Calculated properties

formula; space group; functional; remark; magnetic moment [Bohr magnetons per atom]
Hf3Ni2Si; Cmcm, No. 63; r2SCAN; -; 0.0
Sr2C; P42/mnm; r2SCAN+D3; -; 0.0
BaB6O10; P213; r2SCAN; -; 0.0
YTaBe2Si2; P-3m1, No. 164; r2SCAN; -; 0.0
MnW7O24; P-1, No. 2; r2SCAN+U; the magnetic order is undecided; 0.0
Zr3Fe4Ge2Si2; Immm, No. 71; r2SCAN; -; 0.0
Ag3InF6; R-3, No. 148; r2SCAN+rVV10; -; 0.0
ZrP2; P4/nmm; r2SCAN; -; 0.0
Nb4In2SnB2; P-6m2, No. 187; r2SCAN+rVV10; -; 0.0
Ag2Se; P212121; r2SCAN; -; 0.0
BaMn6O12; C2/m, No. 12; r2SCAN+U; -; 0.0
TlCu12In6Al5S24; C2, No. 5; r2SCANh; -; 0.0
Mn3In3TiSbO12; R3, No. 146; r2SCAN+U; -; 0.0
ScCr5Te9; P6_322, No. 182; r2SCAN+rVV10; -; 1.0
TaV2C2; R-3m, No. 166; r2SCAN; -; 0.0
Cs4Li3MgAsTe3; C2/m, No. 12; HSE06+D3; -; 0.0
InCrNbO7; P-3; r2SCANh; -; 0.0
PbTi2O6; C2/m, No. 12; r2SCAN+U; -; 0.0
WAs2O7; P1, No. 1; r2SCAN+U; -; 0.0
Na2LiAs; P6_3/mmc, No. 194; HSE06; -; 0.0
Mg5SeS4; I4/mmm, No. 139; HSE06+D3; -; 0.0
NaNi2Te3; P6_3/mmc, No. 194; r2SCAN; -; 0.0
Li2CoO3; C2/m; r2SCANh; -; 0.0
ScHf4Ir2Cu3Sn2Ge3; C2, No. 5; r2SCAN; -; 0.0
MgV2O6; C2/c; r2SCAN+U; -; 0.0
TiWCo6; Fm-3m, No. 225; r2SCAN; -; 0.5
CsBa2W2ReO12; P-1; r2SCAN; -; 0.0
Ba2Sr3V3O13; P-3; r2SCAN+U; -; 0.0
La2Ni2Ir; C2/m; r2SCAN; -; 0.0
Zr2N2Te; P6_3/mmc, No. 194; HSE06; -; 0.0
CsAgHfSe2S; P21/m; r2SCAN+rVV10; -; 0.0
BaCeTiN3; P2_1/c, No. 14; r2SCANh; the magnetic order is undecided; 0.2